First-principles data

r2SCAN run on LiScGa2Cl6 (space group P2_1/c, #14) finished: me*[001] = 1.9 m_e, effective electron mass in the b direction = 2.6 m_e, me* (⊥ bc) = 7.1 m_e
r2SCAN+rVV10 run on AgHgBr3 (space group Cmc21) finished: me*[001] = 0.34 m_e, me*[100] = 0.40 m_e, effective electron mass in the b direction = 0.41 m_e
r2SCAN+U+rVV10 run on FrMnBr3 (space group P6_3/mmc, #194) finished: in-plane (ab) electron effective mass = 1.4 m_e, me*[001] = 11 m_e
r2SCAN run on monoclinic Cu2SiS3 finished: electron effective mass at 6° from c* = 0.23 m_e, effective mass of electrons at an angle of 6° to the crystallographic a axis = 0.40 m_e, effective electron mass in the b direction = 0.43 m_e
r2SCAN run on KMg2ReN4 (space group Pmn2_1, #31) finished: me*[001] = 1.5 m_e, me*[100] = 2.0 m_e, effective electron mass in the b direction = 3.0 m_e
r2SCAN+U run on CrV(PO4)2 (space group P1, #1) finished: effective mass of electrons at an angle of 19° to the crystallographic c axis = 8.7 m_e, electron effective mass at 12° from [01−1] = 22 m_e
r2SCAN run on Li2SO4·H2O (space group P21) finished: effective electron mass in the b direction = 0.60 m_e, electron effective mass at 15° from [10−1] = 0.62 m_e, electron effective mass at 8° from [101] = 0.65 m_e
r2SCAN+rVV10 run on C20H12N2O2 (space group P-1) finished: electron effective mass at 13° from [1−10] = 2.0 m_e, electron effective mass at 17° from [110] = 3.2 m_e
r2SCAN+rVV10 run on ZnN4H8Te (space group P2_1, #4) finished: effective mass of electrons at an angle of 5° to the crystallographic c axis = 0.55 m_e, effective electron mass in the b direction = 0.74 m_e, effective mass of conduction electrons along a direction inclined 5° to the reciprocal lattice vector a* = 1.1 m_e
r2SCAN run on AlSiCN (space group P3m1, #156) finished: in-plane (ab) electron effective mass = 0.47 m_e, me*[001] = 0.46 m_e
r2SCAN+rVV10 run on Sc2PuBr6 (space group C2/m, #12) finished: effective electron mass in the b direction = 3.9 m_e
r2SCAN run on Cs2LiAg3F12 (space group R-3, #148) finished: in-plane (ab) electron effective mass = 28 m_e, me*[001] = 6.4 m_e
r2SCAN+rVV10 run on C9H6Br2Cl2N4O2 (space group P-1, #2) finished: effective mass of conduction electrons along a direction inclined 29° to the reciprocal lattice vector a* = 3.4 m_e, electron effective mass at 8° from [10−1] = 4.7 m_e, me* at 14° from the (010) plane normal = 7.1 m_e
r2SCAN+rVV10 run on RbLiPuTe3 (space group Cmcm, #63) finished: me*[001] = 1.8 m_e, me*[100] = 4.6 m_e
r2SCAN+rVV10 run on C6H13Cl3CoN2 (space group P21) finished: effective electron mass in the b direction = 29 m_e, effective mass of electrons at an angle of 8° to the crystallographic c axis = 48 m_e
r2SCAN run on Ba3LaRhO6 (space group R-3c, #167) finished: in-plane (ab) electron effective mass = 3.2 m_e, me*[001] = 1.2 m_e
r2SCAN run on GaMo4Se8 (space group Imm2, #44) finished: me*[001] = 7.1 m_e, me*[100] = 9.6 m_e, effective electron mass in the b direction = 12 m_e
r2SCAN+rVV10 run on CsTlSc2Br8 (space group R-3, #148) finished: in-plane (ab) electron effective mass = 8.0 m_e, me*[001] = 13 m_e
r2SCAN+U run on FrCuVF6 (space group Imma, #74) finished: me*[100] = 9.1 m_e, me*[001] = 22 m_e, effective electron mass in the b direction = 48 m_e
r2SCAN run on BaMoN3 (space group C2/m, #12) finished: effective electron mass in the b direction = 0.96 m_e, effective mass of conduction electrons along a direction inclined 5° to the reciprocal lattice vector a* = 13 m_e, effective mass of electrons at an angle of 5° to the crystallographic c axis = 16 m_e
r2SCAN+rVV10 run on FrK2H3 (space group P-3m1, #164) finished: in-plane (ab) electron effective mass = 0.41 m_e, me*[001] = 1.2 m_e
r2SCAN run on NaBa4Pu3O12 (space group C2/m, #12) finished: effective mass of electrons along the ab-plane normal = 16 m_e, effective electron mass in the b direction = 20 m_e
r2SCAN run on CaCd2ZnO4 (space group P2/m, #10) finished: effective mass of electrons at an angle of 10° to the crystallographic a axis = 0.25 m_e, effective mass of electrons in the plane perpendicular to that direction = 0.26 m_e
r2SCAN+rVV10 run on CuS3I (space group P1) finished: electron effective mass at 32° from [11−1] = 0.35 m_e, electron effective mass at 15° from [1−11] = 1.3 m_e, electron effective mass at 7° from [011] = 2.3 m_e
r2SCAN run on Cs3DyF6 (space group C2/m, #12) finished: effective mass of conduction electrons along a direction inclined 5° to the reciprocal lattice vector a* = 0.46 m_e, effective electron mass in the b direction = 0.49 m_e, effective mass of electrons at an angle of 5° to the crystallographic c axis = 0.57 m_e
r2SCAN run on Li2NdTmSe4 (space group P2/m, #10) finished: effective electron mass in the b direction = 0.40 m_e, effective mass of electrons along the ab-plane normal = 0.44 m_e, me*[100] = 0.63 m_e
r2SCAN run on Tb2CuGe4O12 (space group P-1, #2) finished: effective mass of conduction electrons along a direction inclined 29° to the reciprocal lattice vector a* = 13 m_e, electron effective mass at 11° from [10−1] = 41 m_e
r2SCAN run on BiGa2RuO8 (space group Cmmm) finished: me*[100] = 3.5 m_e, effective electron mass in the b direction = 4.3 m_e
r2SCAN run on La3PuO8 (space group Cmcm) finished: me*[100] = 13 m_e, me*[001] = 23 m_e
r2SCAN+rVV10 run on Ba(OH)Br·4H2O (space group P-1, #2) finished: effective mass of electrons at an angle of 20° to the crystallographic a axis = 0.44 m_e, electron effective mass at 7° from [101] = 0.46 m_e, me* at 2° from the (010) plane normal = 0.60 m_e
r2SCAN+rVV10 run on Cs2SrBr3Cl (space group Immm) finished: effective electron mass in the b direction = 0.39 m_e, me*[100] = 0.39 m_e, me*[001] = 0.43 m_e
r2SCAN+rVV10 run on LiScTeSe (space group P3m1) finished: in-plane (ab) electron effective mass = 0.80 m_e, me*[001] = 4.6 m_e